First-principles data

[HSE06] tetragonal Al₃In₃Y₂N₈ (P-4), neutral vacant indium site (site 1 of 2), 32-atom supercell: calculated largest eigenvalue gap in the neighborhood of the Fermi level = 1.651 eV, calculated E_LUMO − E_HOMO = 1.651 eV, net spin magnetic moment per cell = 1 μB, maximum local spin moment = 0.401 μB
[HSE06] monoclinic CN₅H₄Cl (Cc), tellurium-on-chlorine substitution, on 1 of 4 sublattice sites (remark: doubtful: it relaxed to a cell whose proportions differ from the given one's by over 8%): calculated largest eigenvalue gap in the neighborhood of the Fermi level = 1.510 eV, calculated E_LUMO − E_HOMO = 1.510 eV, net spin magnetic moment per cell = 1 μB, maximum local spin moment = 0.124 μB
[HSE06] triclinic KHSe₃ (P-1): calculated largest eigenvalue gap in the neighborhood of the Fermi level = 1.560 eV, calculated E_LUMO − E_HOMO = 1.560 eV
[GW (G0W0 from r2SCAN)] triclinic CrW₂TeO₁₂ (P1): calculated largest eigenvalue gap in the neighborhood of the Fermi level = 3.715 eV, calculated E_LUMO − E_HOMO = 3.715 eV